First-principles data

| formula | symmetry | system | method | calculated widest gap near the Fermi level [eV] | calculated gap between filled and empty levels [eV] |
|---|---|---|---|---|---|
| Y6ScInN8 | P2/m | Zr substituting for Y (site 1 of 4), 1 in 12 | HSE06 hybrid DFT | 1.300 | 0.000 |